Computed values

crystal, symmetry, system, method, result
tetragonal VAuAg2S4, "I-42m, tetragonal", "neutral vanadium on the Au site, 32-atom cell", DFT-r2SCAN, average outward displacement of the defect's nearest neighbors -0.149 angstrom; displacement d_max of the most displaced host atom 0.150 angstrom
orthorhombic In4IrLa, "Pmma, orthorhombic", "neutral Ir monovacancy, 24-atom cell", DFT-r2SCAN, average outward displacement of the defect's nearest neighbors -0.059 angstrom; displacement d_max of the most displaced host atom 0.345 angstrom
orthorhombic Zn5Mg2O7, "Imm2, orthorhombic", "neutral Zn monovacancy (site 3 of 3), 28-atom cell", DFT-r2SCAN, average outward displacement of the defect's nearest neighbors 0.199 angstrom; displacement d_max of the most displaced host atom 0.230 angstrom
MgZn5SSe5, Cm, "neutral Se vacancy (site 2 of 5), 36-atom cell", DFT-r2SCAN, average outward displacement of the defect's nearest neighbors -0.310 angstrom; displacement d_max of the most displaced host atom 0.695 angstrom
monoclinic La6Sb3As2Te, "C2/m, monoclinic", "neutral La monovacancy (next to 3 As and 3 Sb), 36-atom cell", DFT-r2SCAN, average outward displacement of the defect's nearest neighbors 0.112 angstrom; displacement d_max of the most displaced host atom 0.191 angstrom
trigonal PtLaSbO6, "P312, trigonal", "neutral Pt monovacancy, 54-atom cell", DFT-r2SCAN, average outward displacement of the defect's nearest neighbors 0.281 angstrom; displacement d_max of the most displaced host atom 0.434 angstrom
tetragonal LaCa4Se5, "I4/mmm, tetragonal", "neutral Se monovacancy (next to 2 Ca and 4 La), 30-atom cell", DFT-r2SCAN, average outward displacement of the defect's nearest neighbors -0.007 angstrom; displacement d_max of the most displaced host atom 0.016 angstrom
tetragonal Pd4Sr2As3Sb, "P-4m2, tetragonal", "neutral Sb on the Pd site (site 1 of 3), 30-atom cell", DFT-r2SCAN, average outward displacement of the defect's nearest neighbors 0.247 angstrom; displacement d_max of the most displaced host atom 0.248 angstrom
Hf4SSe3Te4, Pm, "neutral Se vacancy (site 2 of 3), 24-atom cell", rVV10, average outward displacement of the defect's nearest neighbors 0.038 angstrom; displacement d_max of the most displaced host atom 0.074 angstrom
LaRh6Si3Sb, P-6m2, "neutral Rh vacancy (4-fold site), 33-atom cell", DFT-r2SCAN, average outward displacement of the defect's nearest neighbors 0.010 angstrom; displacement d_max of the most displaced host atom 0.177 angstrom
rhombohedral FeV3Hf2, "R-3m, rhombohedral", "neutral Hf monovacancy, 24-atom cell", DFT-r2SCAN, average outward displacement of the defect's nearest neighbors 0.021 angstrom; displacement d_max of the most displaced host atom 0.095 angstrom
monoclinic ordered In0.75Ga0.25Sb, "C2, monoclinic", "neutral In monovacancy (site 2 of 2), 24-atom cell", DFT-r2SCAN, average outward displacement of the defect's nearest neighbors -0.080 angstrom; displacement d_max of the most displaced host atom 0.801 angstrom
tetragonal Al5CoY, "P4/mmm, tetragonal", "neutral Al on the Co site, 28-atom cell", DFT-r2SCAN, average outward displacement of the defect's nearest neighbors 0.135 angstrom; displacement d_max of the most displaced host atom 0.136 angstrom
triclinic Pd13Pt2, "P-1, triclinic", "neutral Pd monovacancy (site 1 of 7), 30-atom cell", DFT-r2SCAN, average outward displacement of the defect's nearest neighbors -0.047 angstrom; displacement d_max of the most displaced host atom 0.074 angstrom
triclinic ordered Ta0.375Nb0.625P, "P1, triclinic", "neutral Nb on the Ta site (site 1 of 2), 32-atom cell", DFT-r2SCAN, average outward displacement of the defect's nearest neighbors 0.004 angstrom; displacement d_max of the most displaced host atom 0.007 angstrom
trigonal In4Au3Sb2, "P3m1, trigonal", "neutral Sb monovacancy (10-fold site), 36-atom cell", DFT-r2SCAN, average outward displacement of the defect's nearest neighbors -0.121 angstrom; displacement d_max of the most displaced host atom 0.320 angstrom
Cs2PdCuCl6, I4/mmm, "neutral Cl vacancy (next to 1 Cu and 1 Pd), 30-atom cell", DFT-r2SCAN, average outward displacement of the defect's nearest neighbors 0.153 angstrom; displacement d_max of the most displaced host atom 0.214 angstrom
trigonal Zn2Cd4Se5Te, "P3m1, trigonal", "neutral Cd on the Zn site (next to 4 Se), 36-atom cell", DFT-HSE06, average outward displacement of the defect's nearest neighbors 0.141 angstrom; displacement d_max of the most displaced host atom 0.149 angstrom
trigonal Cu2GeSe3, "P31m, trigonal", "neutral Ge monovacancy, 36-atom cell", DFT-r2SCAN, average outward displacement of the defect's nearest neighbors -0.118 angstrom; displacement d_max of the most displaced host atom 0.157 angstrom
Zr4O, Pm-3m, "neutral Zr vacancy (14-fold site), 40-atom cell", DFT-r2SCAN, average outward displacement of the defect's nearest neighbors 0.018 angstrom; displacement d_max of the most displaced host atom 0.065 angstrom
monoclinic Zn3SSeTe, "Pm, monoclinic", "neutral Se monovacancy (site 1 of 2), 24-atom cell", DFT-HSE06, average outward displacement of the defect's nearest neighbors -0.186 angstrom; displacement d_max of the most displaced host atom 0.754 angstrom
monoclinic Ni2Pd3Co11, "Pm, monoclinic", "neutral Ni monovacancy (next to 10 Co, 1 Ni and 1 Pd), 32-atom cell", DFT-r2SCAN, average outward displacement of the defect's nearest neighbors -0.030 angstrom; displacement d_max of the most displaced host atom 0.131 angstrom
BaCoSi, P4/nmm, "neutral Ba vacancy, 24-atom cell", DFT-PBEsol, average outward displacement of the defect's nearest neighbors -0.001 angstrom; displacement d_max of the most displaced host atom 0.059 angstrom
triclinic GaAgBr2I2, "P1, triclinic", "neutral Ga on the Ag site, 30-atom cell", DFT-HSE06, average outward displacement of the defect's nearest neighbors 0.220 angstrom; displacement d_max of the most displaced host atom 0.833 angstrom
LiTaCoAl, F-43m, "neutral Ta-on-Li antisite, 32-atom cell", DFT-r2SCAN, average outward displacement of the defect's nearest neighbors 0.069 angstrom; displacement d_max of the most displaced host atom 0.075 angstrom
Au7CuAl2, I4/mmm, "neutral Cu-on-Al antisite, 30-atom cell", DFT-r2SCAN, average outward displacement of the defect's nearest neighbors -0.001 angstrom; displacement d_max of the most displaced host atom 0.055 angstrom
tetragonal InY3La12, "P4/mmm, tetragonal", "neutral La monovacancy (site 3 of 5), 32-atom cell", DFT-r2SCAN, average outward displacement of the defect's nearest neighbors -0.068 angstrom
trigonal Pt3Zr2S5Se5, "P3m1, trigonal", "neutral Se monovacancy (site 5 of 5), 45-atom cell", r2SCAN+D3(BJ), average outward displacement of the defect's nearest neighbors 0.298 angstrom; displacement d_max of the most displaced host atom 0.327 angstrom
tetragonal Ni4La2GeSi3, "P-4m2, tetragonal", "neutral La monovacancy, 30-atom cell", DFT-r2SCAN, average outward displacement of the defect's nearest neighbors -0.035 angstrom; displacement d_max of the most displaced host atom 0.130 angstrom
Ca2RuZn3, R-3m, "neutral Ca-on-Ru antisite, 24-atom cell", DFT-r2SCAN, average outward displacement of the defect's nearest neighbors 0.149 angstrom; displacement d_max of the most displaced host atom 0.158 angstrom
tetragonal InPt6W, "P4/mmm, tetragonal", "neutral Pt monovacancy (next to 4 In and 8 Pt), 32-atom cell", DFT-r2SCAN, average outward displacement of the defect's nearest neighbors -0.042 angstrom; displacement d_max of the most displaced host atom 0.134 angstrom
monoclinic AgPt2Mo9, "P2/m, monoclinic", "neutral Ag on the Pt site, 24-atom cell", DFT-r2SCAN, average outward displacement of the defect's nearest neighbors 0.011 angstrom; displacement d_max of the most displaced host atom 0.014 angstrom